Calculated properties

amorphous SiO2 with 1.4 free OH per nm², one impact of a neutral 35 eV Ar atom, incident along the normal, on a line that passes 0.34 Å from O 0.6 Å below the top and 1.46 Å from Si 1.2 Å below the top, slab at 0 K, at the moment of the greatest force on the projectile | r2SCAN molecular dynamics (remark: one trajectory, not a mean; a learned potential made the glass) | force felt by the impacting particle 31.3 eV/Å | instantaneous distance of the projectile from the nearest oxygen atom 1.55 Å | projectile depth coordinate measured from the host's highest atom (positive into the solid) -0.61 Å
bare W(110) plus 14.2 F/nm², one impact of a neutral 15 eV Ar atom, incident along the normal, on a line that passes 1.68 Å from F 1.6 Å above the top and 1.37 Å from F 1.3 Å above the top, slab at 0 K, at the moment of the greatest force on the projectile | r2SCAN molecular dynamics (remark: one trajectory, not a mean) | force felt by the impacting particle 11.0 eV/Å | instantaneous distance of the projectile from the nearest fluorine atom 1.97 Å | projectile depth coordinate measured from the host's highest atom (positive into the solid) -1.37 Å | projectile kinetic energy 0.23 eV
free sheet of graphene, one impact of a neutral 25 eV F atom, incident along the normal, aimed at a point 0.1 Å from the highest C atom, on a line that passes 0.10 Å from C at the top and 1.36 Å from C at the top, slab at 0 K, at the moment of the greatest force on the projectile | r2SCAN molecular dynamics (remark: one trajectory, not a mean) | force felt by the impacting particle 83.7 eV/Å | instantaneous distance of the projectile from the nearest carbon atom 0.94 Å | projectile depth coordinate measured from the host's highest atom (positive into the solid) -0.90 Å | projectile kinetic energy 5.71 eV
pristine Si(100) in the p(2×2) asymmetric-dimer structure, one impact of a neutral 5 eV F atom, at normal incidence, aiming point 0.1 Å from the highest Si atom, line of incidence 0.10 Å from surface Si and 1.82 Å from Si at a depth of 1.4 Å, substrate at 0 K, when the force on the projectile peaks | r2SCAN molecular dynamics (remark: one trajectory, not a mean) | force felt by the impacting particle 47.0 eV/Å | instantaneous distance of the projectile from the nearest silicon atom 1.19 Å | projectile depth coordinate measured from the host's highest atom (positive into the solid) -1.19 Å